First-principles data

| compound | symmetry | case | functional | remark | result |
|---|---|---|---|---|---|
| TlScSiS4 | C2/m | - | r²SCAN | - | shear modulus G 13 GPa; elastic modulus 34 GPa |
| trigonal GST-225 | - | - | r²SCAN+D4 | - | interlayer sliding barrier 1.99 meV/Å^2; sliding energy barrier (higher value if there are two interlayer gaps) 1.99 meV/Å^2 |
| LaSiTe3 | R-3 | - | r²SCAN | - | average volume per atom 37.9 A^3/atom |
| GaCr2RhO6 | Pna21 | - | HSE | - | average volume per atom 10.3 A^3/atom |
| Sr3LaZnRuO8 | Amm2 | - | HSE | - | calculated band gap 2.59 eV |
| Hf2Pb2C(0001) slab | R-3m | - | vdW-DF-cx | - | surface energy σ 0.38 J/m2 |
| Ag3NbS4(100) slab | P-43m | - | r²SCAN+rVV10 | may be polar | surface energy σ 0.60 J/m2 |
| Be4BPS4(100) slab | Pmn21 | - | r²SCAN | - | surface energy σ 0.88 J/m2 |
| Ir5Si4(110) slab | P21/m | - | r²SCAN | - | surface energy σ 2.01 J/m2 |
| ScZrRu2(110) slab | Fm-3m | - | r²SCAN | - | surface energy σ 2.31 J/m2 |
| Li3VSe4 | I-42m | (101) surface | r²SCAN | - | surface energy σ 0.18 J/m2 |
| Rb2KRh2I9 | P-3m1 | - | HSE | - | calculated E_g (direct) 1.72 eV; bandgap calculated with spin–orbit coupling (SOC) 1.45 eV |